Simulation summary

formula & case & method & remark & mean absolute ¹¹⁵In quadrupolar coupling constant C_Q over all sites [MHz] & magnitude of the ¹¹⁵In quadrupole coupling constant C_Q averaged over the 25 atoms with 5 O nearest neighbors [MHz] & magnitude of the ¹¹⁵In quadrupole coupling constant C_Q averaged over the 27 atoms with 6 O nearest neighbors [MHz] \\
\hline
amorphous In-Ga oxide (In:Ga = 3:1) & 54 In atoms, defect-free, quenched sample 6 & HSE06 on r2SCAN geometries & such values missed their lab check, which had only other elements; a learned potential made the glass & 213 & 248 & 176 \\